Formula	Symmetry	System	Method	Remark	Result
anatase TiO2	-	(001) film at +2% biaxial strain, space group I41/amd, the ideal anatase cell's axes a ≤ b	PBEsol on r2SCAN+rVV10 geometries	not checked against measurements	mean Born dynamical charge of titanium in the a direction 6.49 e; average Z*bb(Ti) 6.49 e; average dynamical effective charge of titanium in the c direction 5.88 e; mean Born dynamical charge of oxygen in the a direction -3.24 e; average Z*bb(O) -3.24 e; average dynamical effective charge of oxygen in the c direction -2.94 e
gas-phase dissociation FeCpCl(CO)2 → FeCp(CO)2 + Cl	-	-	PBE0-D3(BJ)//ωB97X-D3(BJ)	not checked against measurements	BDE at 0 K 2.87 eV
dissociative electron attachment to gas-phase SiOBr yielding Br⁻ and SiO	-	-	CCSD(T)//ωB97X-D3(BJ)	not checked against measurements	thermochemical threshold at 0 K -2.15 eV
orthorhombic TiRuSi	#46	geometry optimized at the r²SCAN level, axis convention c < a < b	LAK	-	mean Fermi velocity vF 2.90 ×10⁵ m/s
hydrogen-terminated silicon (100)-(2×1) with singly capped dimer atoms and 0.8 × 10¹⁴ cm⁻² of chlorine in place of hydrogen	-	recoil ejection of SiCl from the surface, SiCl with 3 Si-Si bonds to the surface given 9.692 eV of translational energy straight out along the normal, its Si starting 1.94 Å under the highest atom, single run in a 1.18 nm² cell at 0 K	r2SCAN molecular dynamics	-	sphere-integrated magnetic moment on the SiCl fragment after 9.64 fs 0.00 μ_B; sphere-integrated magnetic moment on the SiCl fragment after 20.01 fs 0.00 μ_B; sphere-integrated magnetic moment on the SiCl fragment after 33.35 fs 0.00 μ_B; sphere-integrated magnetic moment on the SiCl fragment after 48.57 fs 0.00 μ_B; sphere-integrated magnetic moment on the SiCl fragment after 66.17 fs 0.00 μ_B; sphere-integrated magnetic moment on the SiCl fragment after 88.17 fs 0.00 μ_B
non-crystalline In–Ga–Zn oxide with [In]:[Ga]:[Zn] = 5:1:3	-	In atom (bonded to 6 O at 2.16 to 2.40 Å), undefected host, quenched structure no. 1	DFT-r2SCAN	such values missed their lab check, which had only other elements; a learned potential made the glass	¹¹⁵In quadrupolar coupling constant C_Q 157 MHz; EFG asymmetry parameter η 0.54
orthorhombic Pca2_1 ZrO2 with Y and Ga on 6.25% and 6.25% of the cation sites and compensating V_O on 3.12% of the O sites	-	fully relaxed Zr28Y2Ga2O62 supercell, one special quasi-random structure	DFT-HSE06	not checked against measurements; the polar phase is strongly distorted	computed energy band gap (counting any defect levels) 5.2 eV
solid Fe(C5H4SiMe3)2 (C5H4SiMe3 has SMILES C[Si](C)(C)c1cc[cH-]c1)	-	2 formula units per primitive cell of the P21/c molecular crystal	rev-vdW-DF2	-	mean distance between bonded iron and carbon atoms 2.046 Å; smallest intermolecular H–H separation 2.29 Å; shortest intermolecular carbon–hydrogen contact distance 2.89 Å; smallest intermolecular C–C separation 3.61 Å
an isolated pair of neutral Be and S atoms	-	lowest electronic state found, relative to the separate atoms	scalar-relativistic LDA	not checked against measurements	potential energy of interaction with the atoms 0.07 Å apart 8347.2 eV; potential energy of interaction with the atoms 0.1 Å apart 4967.6 eV; potential energy of interaction with the atoms 0.125 Å apart 3497.1 eV; potential energy of interaction with the atoms 0.15 Å apart 2590.2 eV; potential energy of interaction with the atoms 0.2 Å apart 1580.3 eV; potential energy of interaction with the atoms 0.25 Å apart 1051.0 eV
amorphous In-Ga-Zn oxide (In:Ga:Zn = 3:2:1)	-	O atom (bonded to 1 In, 1 Ga and 1 Zn; 3.95 Å from the defect) at interstitial H (charge +1; as a hydroxyl; nearest metals Ga at 2.4 Å, Ga at 2.7 Å, In at 2.8 Å, Ga at 3.1 Å and Ga at 3.4 Å)	HSE06 on r2SCAN geometries	such values missed their lab check; a learned potential made the glass	¹⁷O quadrupole coupling constant (C_Q) 5.18 MHz
dissociation of adsorbed SiH2N(CH3)2 into adsorbed SiHN(CH3)2 and H on the Ni/Si-terminated NiSi(111) surface	-	-	RPBE//rev-vdW-DF2	not checked against measurements	energy change of the surface reaction, each species adsorbed on its own -0.40 eV
HfZrO4	Pc	interstitial N, polar orthorhombic phase, Hf and Zr in alternate (001) planes, charge 0, spin 1/2, about C1 symmetry, nucleus: Zr with 7 O at 2.02 to 2.25 Å and 1 N at 2.89 Å, 2.89 Å from the atom with the most spin	r2SCAN on HSE06 geometries	the isotropic part is numerically unsure by about 3 MHz; the isotropic part lacks core polarization; in a test radical the isotropic part was over 25% off the all-electron value	a_iso(⁹¹Zr) -5.55 MHz